HgF$_{2}$ (Fm-3m, No. 225) by PBEsol-1/2 → E$_{g}$ (PBEsol-1/2) 3.58 eV
Cs$_{2}$NaAlBi$_{2}$ (Ibam, No. 72) by PBEsol-1/2 → E$_{g}$ (PBEsol-1/2) 1.65 eV